crystal  space group  system  functional  remark  result
4H-SiC  -  pair made of substitutional oxygen on the carbon site and substitutional boron on the silicon site (O<sub>C</sub>–B<sub>Si</sub>), 4H polytype, charge +1, on the Si site with 4 C at 1.88 to 1.89 Å and the C site with 4 Si at 1.88 to 1.90 Å  r²SCAN  -  q<sub>Bader</sub>(C) averaged over 3 atoms 2.2 Å from the defect center -2.62 e; q<sub>Bader</sub>(Si) averaged over 3 atoms 2.5 Å from the defect center 2.80 e; q<sub>Bader</sub>(C) averaged over 4 atoms 3.2 Å from the defect center -2.72 e; q<sub>Bader</sub>(C) averaged over 2 atoms 3.7 Å from the defect center -2.74 e; q<sub>Bader</sub>(Si) averaged over 3 atoms 3.8 Å from the defect center 2.72 e; q<sub>Bader</sub>(C) averaged over 2 atoms 4.0 Å from the defect center -2.73 e
(2×1)-reconstructed Si(100) surface with each dimer atom capped by one H  -  C atom (in C4H10AlO; bonded to H, O and 2 C) of the adsorbed product of the step Si-H* + AlMe2(OiPr) → Si-AlMe(OiPr)* + CH4, coverage 0.85 per nm²  r²SCAN on r²SCAN+rVV10 geometries  the product may have lower forms  net Bader charge of the carbon atom in the ground state 0.55 e; Bader charge on C in the core-hole state, including the charge of the hole -0.53 e; extra electrons in the adsorbate's Bader volumes with the core hole relative to the ground state (overestimate of charge transfer) 0.14
clean CoSi<sub>2</sub>(111) with the surface stacking sequence Si/Co/Si  -  C atom (bonded to H, 2 C and Pt, and to Si of the surface) of intact adsorbed Pt(MeCp)Me3, coverage 0.91 per nm²  r²SCAN on r²SCAN+rVV10 geometries  -  net Bader charge of the carbon atom in the ground state -0.39 e; Bader charge on C in the core-hole state, including the charge of the hole -1.30 e; extra electrons in the adsorbate's Bader volumes with the core hole relative to the ground state (overestimate of charge transfer) 0.61
amorphous SiO2 with 4.1 Si-CH3 per nm²  -  C atom (in a molecule with no bond to the surface; bonded to O and 2 C; one of 2 alike) of intact adsorbed hexafluoroacetylacetone (enol), coverage 0.69 per nm²  r²SCAN on r²SCAN+rVV10 geometries  one small patch, and a learned potential made the glass; at best metastable, as a reacted form is lower  net Bader charge of the carbon atom in the ground state 0.98 e; Bader charge on C in the core-hole state, including the charge of the hole -0.17 e; extra electrons in the adsorbate's Bader volumes with the core hole relative to the ground state (overestimate of charge transfer) 0.08; peak-to-peak variation of the initial-state carbon 1s shift among like atoms 0.14 eV
bare Cu(111)  -  C atom (in C5MoO5; bonded to O and Mo, and to Cu of the surface; one of 2 alike) of the adsorbed product of the step Mo(CO)6 → Mo(CO)5* + CO*, coverage 1.14 per nm²  r²SCAN on r²SCAN+rVV10 geometries  the product may have lower forms  net Bader charge of the carbon atom in the ground state 0.81 e; Bader charge on C in the core-hole state, including the charge of the hole 0.18 e; extra electrons in the adsorbate's Bader volumes with the core hole relative to the ground state (overestimate of charge transfer) 0.89
uncovered (0001) face of ruthenium  -  C atom (bonded to 2 H, N and C; one of 2 alike) of intact adsorbed trimethyl(pyrrolidino)silane, coverage 0.99 per nm²  r²SCAN on r²SCAN+rVV10 geometries  -  net Bader charge of the carbon atom in the ground state 0.29 e; Bader charge on C in the core-hole state, including the charge of the hole -0.76 e; extra electrons in the adsorbate's Bader volumes with the core hole relative to the ground state (overestimate of charge transfer) 0.47
β-Si3N4(0001) with 6.0 NH2 and 6.0 NH per nm²  -  C atom (in C8H8O2Ru; bonded to 2 H and 2 C; one of 2 alike) of the adsorbed product of the step Ru(chd)(CO)3 → Ru(chd)(CO)2* + CO (chd = 1,3-cyclohexadiene), coverage 0.67 per nm²  r²SCAN on r²SCAN+rVV10 geometries  the product may have lower forms  net Bader charge of the carbon atom in the ground state 0.05 e; Bader charge on C in the core-hole state, including the charge of the hole -1.07 e; extra electrons in the adsorbate's Bader volumes with the core hole relative to the ground state (overestimate of charge transfer) 0.10
hydroxylated (-111) surface of monoclinic HfO<sub>2</sub> with 2.3 terminal and 2.3 bridging OH groups per nm²  -  C atom (in C5H9O2; bonded to 4 C) of reacted tBuCOOH (split into C5H9O2 (on Hf) and H (on O)), coverage 0.76 per nm²  r²SCAN on r²SCAN+rVV10 geometries  other products may be lower  net Bader charge of the carbon atom in the ground state 0.10 e; Bader charge on C in the core-hole state, including the charge of the hole -0.99 e; extra electrons in the adsorbate's Bader volumes with the core hole relative to the ground state (overestimate of charge transfer) 0.12
AlN(10-10), with one NH2 on each top Al and one H on each top N  -  C atom (in C3H9Si; bonded to 3 H and Si; one of 3 alike) of the adsorbed product of the step N-H* + SiMe3(NMe2) → N-SiMe3* + HNMe2, coverage 1.08 per nm²  r²SCAN on r²SCAN+rVV10 geometries  the product may have lower forms  net Bader charge of the carbon atom in the ground state -0.68 e; Bader charge on C in the core-hole state, including the charge of the hole -1.37 e; extra electrons in the adsorbate's Bader volumes with the core hole relative to the ground state (overestimate of charge transfer) 0.11
amorphous Al<sub>2</sub>O<sub>3</sub> with a surface OH density of 7.2 nm⁻²  -  C atom (bonded to 3 H and C) of intact adsorbed MeCHO, coverage 0.90 per nm²  r²SCAN on r²SCAN+rVV10 geometries  one small patch, and a learned potential made the glass; the surface is metastable, as it has a lower form; at best metastable, as a reacted form is lower  net Bader charge of the carbon atom in the ground state -0.05 e
Ir(111), with a quarter layer of O in fcc hollows (2×2)  -  C atom (in C3H5O; bonded to 3 H and C) of reacted EtCOOH (split into C3H5O (on Ir and O) and OH (on Ir)), coverage 0.98 per nm²  r²SCAN on r²SCAN+rVV10 geometries  other products may be lower  net Bader charge of the carbon atom in the ground state 0.00 e
Nb  Im-3m  C bound to a monovacancy, C next to 6 Nb  r²SCAN  -  partial charge on carbon from Bader analysis -1.81 e; carbon atomic volume V from Bader partitioning 10.8 Å^3
amorphous InGaZnO<sub>4</sub> with a surface OH density of 6.9 nm⁻²  -  C atom (in C6H18N3Si; bonded to 3 H and N; one of 6 alike) of reacted SiH(NMe2)3 (split into C6H18N3Si (on O) and H (on Ga)), coverage 0.86 per nm²  r²SCAN on r²SCAN+rVV10 geometries  one small patch, and a learned potential made the glass; the surface is metastable, as it has a lower form; other products may be lower  net Bader charge of the carbon atom in the ground state 0.41 e; Bader charge on C in the core-hole state, including the charge of the hole -0.76 e; extra electrons in the adsorbate's Bader volumes with the core hole relative to the ground state (overestimate of charge transfer) 0.10; peak-to-peak variation of the initial-state carbon 1s shift among like atoms 0.40 eV
W  Im-3m  carbon interstitial defect (C<sub>i</sub>), most stable site, C next to 6 W  r²SCAN  -  partial charge on carbon from Bader analysis -1.65 e; carbon atomic volume V from Bader partitioning 8.7 Å^3
AlTi  P4/mmm  C bound to the Ti vacancy, C next to 2 Al and 3 Ti  r²SCAN  run without spin, though r2SCAN would give the crystal moments  partial charge on carbon from Bader analysis -2.42 e; carbon atomic volume V from Bader partitioning 17.1 Å^3
clean RuAl(110) surface  -  C atom (in C2H6N; bonded to 3 H and N) of reacted Sn(NMe2)4 (split into C6H18N3Sn (on Al and Ru) and C2H6N (on Al and Ru)), coverage 1.00 per nm²  r²SCAN on r²SCAN+rVV10 geometries  other products may be lower  net Bader charge of the carbon atom in the ground state 0.33 e; Bader charge on C in the core-hole state, including the charge of the hole -0.77 e; extra electrons in the adsorbate's Bader volumes with the core hole relative to the ground state (overestimate of charge transfer) 0.58
additional C atom in a-WSi<sub>2</sub>  -  in one cell, at the highest saddle of the easiest endless path, with nearby atoms Si 1.84, W 1.97, W 2.18, W 2.45 Å away  r²SCAN  a learned potential made the glass  AIM charge of C -1.56 e; C partial volume (approx.) 8.1 Å^3; Δr<sub>max</sub> over all host atoms (found for Si) 0.63 angstrom
Mo(110), with half a layer of O in threefold hollows (2×1)  -  C atom (bonded to 3 H and C) of intact adsorbed EtOH, coverage 0.89 per nm²  r²SCAN on r²SCAN+rVV10 geometries  -  net Bader charge of the carbon atom in the ground state -0.01 e
β-Ga2O3  C2/m  C on O's site next to N on O's site, charge +3, on the O site with 3 Ga at 1.84 to 1.94 Å, atom: C with 1 N at 1.29 Å, 1 O at 1.38 Å and 1 Ga at 2.05 Å, part of the defect  r²SCAN  -  net Bader charge on C in the ground state 1.01 e
bare NiSi(010), in the setting Pnma, whose b is the shortest axis  -  C atom (in C2H6Al; bonded to 3 H and Al) of reacted AlMe3 (split into C2H6Al (on Ni and Si) and CH3 (on Si)), coverage 0.89 per nm²  r²SCAN on r²SCAN+rVV10 geometries  the thin slab distorts; the surface is metastable, as it has a lower form; other products may be lower  net Bader charge of the carbon atom in the ground state -0.74 e; Bader charge on C in the core-hole state, including the charge of the hole -1.35 e; extra electrons in the adsorbate's Bader volumes with the core hole relative to the ground state (overestimate of charge transfer) 0.49